Simulation summary

Task: estimate the r2SCAN+rVV10 result for the etch step (*O)Si(OH)3 + HCOOH(g) → *OH + Si(OCHO)(OH)3(g) (HCOOH breaking the last Si-O back bond; once the site has reacted with 1 H2O) on α-quartz SiO2(0001) with 9.7 geminal silanols per nm² (1.44 nm² cell).
Answer: change in zero-point energy from the adsorbed state to the transition state 0.03 eV, zero-point contribution to the energy of the transition state above the separated reactants 0.09 eV, zero-point correction to the adsorption energy before reaction 0.06 eV and change in zero-point energy from the separated reactants to the separated products -0.03 eV

Task: estimate the RPBE//r2SCAN+rVV10 result for an inhibitor layer of diethyl disulfide (bound by Et2S2 → 2 C2H5S*) on bare Ru(0001) slab (simulation cell cross-section 1.57 nm²) (remark: r2SCAN+rVV10 missed its lab check on layers' densities and losses).
Answer: full-layer coverage, until sites run out or further molecules gain over 2.2 eV less than the first 1.9 molecules per nm²

Q: What does ωB97X-D3(BJ) give for the gas-phase reaction HfCp2Cl2 + cyclo[NHSiH2NHSiH2] → Hf(NHSiH2NHSiH2Cl)Cp2Cl (second reactant: a molecular model of a silazane ring of two Si; surface modeled: silicon nitride)?
A: The Hf–Cl distance in the product (broken bond) is 4.30 Å, the Hf-Cl Mayer BO (cleaved bond, product) is 0.03, the r(Hf–N) for the bond formed in the product is 2.09 Å, the Mayer bond order of the new Hf-N bond in the product is 0.97, the r(Si–Cl) for the bond formed in the product is 2.08 Å and the Mayer bond order of the new Si-Cl bond in the product is 1.06.

Q: What does r²SCAN give for an O atom (bonded to 3 In and 1 Ga at 1.85 to 2.32 Å) in amorphous oxide of In and Ga in the atomic ratio 3:1 (pristine structure from quench run 4) (remark: such values missed their lab check; a learned potential made the glass)?
A: The ¹⁷O quadrupole coupling C_Q (eQV_zz/h) is -2.52 MHz and the asymmetry ηQ of the quadrupole coupling tensor is 0.54.

Q: What does r2SCAN+rVV10//rev-vdW-DF2 give for the reaction Ir(acac)3(g) + 15/2 H2(g) → Ir(s) + 6 CO(g) + 9 CH4(g) (acac: acetylacetonate) (remark: this method missed its lab check, putting depositions too far uphill)?
A: The electronic contribution to the reaction energy is -0.90 eV, the thermodynamic driving force as ΔG of reaction at 200 °C, each gas at 1 bar is -6.06 eV, the thermodynamic driving force as ΔG of reaction at 300 °C, each gas at 1 bar is -7.20 eV and the thermodynamic driving force as ΔG of reaction at 400 °C, each gas at 1 bar is -8.30 eV.

Task: estimate the BEEF-vdW on rescaled rev-vdW-DF2 geometries result for substitutional Hf on the Ni site 0.7 Å below the Ni-terminated δ-Ni2Si(100) surface (crystal axes b, a, c in order of increasing length) (remark: the same calculation in rev-vdW-DF2 missed its lab check on pure metals; reference state: a whole plane shifted sideways, so it may depend on the slab's size).
Answer: segregation energy ΔE_seg referenced to a like site 3.8 Å beneath the surface (negative values favour this site) -0.31 eV

Task: estimate the r²SCAN result for an In atom (with a share of the trapped electrons; neighbours O at 2.15, 2.24, 2.24, 2.30 and 2.44 Å; nearest metal Ga at 2.68 Å; 2.86 Å from the defect) at interstitial H (charge -1; as a hydroxyl; nearest metals Ga at 2.4 Å, Ga at 2.5 Å, Ga at 2.5 Å, Ga at 2.8 Å and In at 2.9 Å) in amorphous oxide of In and Ga in the atomic ratio 1:1 (remark: such values missed their lab check, which had only other elements; a learned potential made the glass; it may ionize in a larger cell; metals trap two of the electrons, and in HSE06 such forms are almost never as stable as charge +1; includes a lasting rearrangement of the glass).
Answer: ¹¹⁵In C_Q -298 MHz and asymmetry ηQ of the quadrupole coupling tensor 0.75

Task: estimate the r2SCAN + dilute-defect thermodynamics result for silicon displaced off-center from the calcium lattice site in CaSi2 (No. 166) (remark: not checked against measurements).
Answer: low-T effective defect formation energy, E_f^eff, for the on-stoichiometry crystal 1.89 eV

Q: What does PBEsol on HSE06 geometries give for the point defect V_Al in corundum (Al2O3) (charge +2, spin 3/2, about C1 symmetry, nucleus: Al with 6 O at 1.82 to 1.99 Å, 1.94 Å from the atom with the most spin) (remark: a lower, rearranged state exists; the state is in doubt)?
A: The aluminum-27 nuclear quadrupole coupling eQV_zz/h is 3.33 MHz and the Voronoi spin population of the atom is -0.003 electrons.

Task: estimate the rev-vdW-DF2 result for alpha-AlF3 (R-3c) (remark: not checked against measurements).
Answer: heat of formation -3.67 eV/atom
In experiments on it, the formation enthalpy is -1510.4 kJ/mol, or -3.9136 eV/atom (single crystal, 298.15 K, fluorine combustion calorimetry).

Q: What does RPBE//r2SCAN+rVV10 give for the removal of one surface atom as MgF2(g) on fluorinated (111) face of MgO with 13.1 bridging fluorine atoms per square nanometer, after exchange of 1.1 oxygen atoms per square nanometer for 2 F each (0.92 nm^2 surface supercell) (remark: not checked against measurements; a rebuilt layer, which a real surface needn't reach; an upper bound)?
A: The energy cost of removal at the easiest site found, with any ligands abstracted from the surface is 3.28 eV.

Q: What does HSE06 give for the Si_In–V_Ga pair in CuAu-I ordered InGaAs2 (ordered alloy, ground-state structure in each charge state) (remark: not checked against measurements)?
A: The relaxation volume in charge state -1 with the Fermi level at the valence band maximum is -27.8 Å³, the V_rel (q = -1, EF = CBM) is -44.4 Å³, the strain derivative of the defect formation energy, dE_f/dε, for biaxial tension in the (001) plane, q = -1, EF at the VBM is 106 meV/%, the min ∂E_form/∂ε for uniaxial stress along tetragonal [100], tension positive, minimum taken over orientations, charge state q = -1, εF = VBM is 44 meV/% and the maximum strain derivative of the defect formation energy over orientations, uniaxial tension along [100] of the tetragonal cell, charge state -1, Fermi level at the VBM is 59 meV/%.

Q: What does LAK on r2SCAN geometries give for an O atom (bonded to 2 In, 1 Ga and 1 Zn; 3.05 Å from the defect) at an O vacancy holding two H (charge 0; as two H on metals; the missing O was bonded to 3 In and 1 Ga; nearest metals Ga at 1.9 Å, In at 2.3 Å, In at 2.6 Å, In at 2.6 Å and Ga at 3.3 Å) in amorphous mixed oxide of indium, gallium and zinc in the atomic proportions 2:1:2 (remark: such values missed their lab check; a learned potential made the glass)?
A: The ¹⁷O quadrupole coupling C_Q (eQV_zz/h) is -2.86 MHz.

Q: What does CCSD(T)//PBE0-D3(BJ) give for the gas-phase reaction WMe6 → WMe5 + Me?
A: The DH_298 (bond dissociation enthalpy) is 157.1 kJ/mol.

Q: What does scalar-relativistic PBE0 give for a neutral Cu atom interacting with a neutral Tc atom in vacuum (collision: head-on, energy: CM frame, electronic state: lowest found) (remark: not checked against measurements)?
A: The distance of closest approach r0 at E = 1 eV is 1.837 Å, the distance of closest approach r0 at E = 3 eV is 1.725 Å, the distance of closest approach r0 at E = 10 eV is 1.528 Å, the distance of closest approach r0 at E = 30 eV is 1.294 Å, the distance of closest approach r0 at E = 100 eV is 1.036 Å and the distance of closest approach r0 at E = 300 eV is 0.813 Å.

Task: estimate the r²SCAN result for ScRe2O6 (No. 14) (r²SCAN geometry, b < c < a setting).
Answer: product of bulk resistivity and electron mean free path ρ0λ (constant λ, conductivity averaged over directions) 27.1 ×10⁻¹⁶ Ω m²